Computed values

Q: What does RPBE give for hexagonal Si2 Ti1 (space group P6222) (C40-type, sheared along [-12-1-3] on the (11-21) plane, remaining stresses relaxed to zero)?
A: The true shear stress τ at γ = 1.4% is 1.53 GPa, the true shear stress τ at γ = 3.5% is 3.78 GPa, the true shear stress τ at γ = 7% is 7.25 GPa, the true shear stress τ at γ = 10.5% is 9.96 GPa, the true shear stress τ at γ = 14% is 11.7 GPa and the true shear stress τ at γ = 17.5% is 12.6 GPa.

Q: What does r2SCAN meta-GGA give for hexagonal C1 W1 (space group P-6m2) (WC-type phase, hydrostatically compressed to 4 GPa, then sheared along [1-100] on (0001), other stresses kept at their preload values, stress and strain measured from the preloaded state)?
A: The true shear stress τ at γ = 1.4% is 4.58 GPa, the true shear stress τ at γ = 3.5% is 11.4 GPa, the true shear stress τ at γ = 7% is 22.1 GPa, the true shear stress τ at γ = 10.5% is 31.2 GPa, the true shear stress τ at γ = 12.2% is 34.7 GPa and the true shear stress τ at γ = 14% is 37.1 GPa.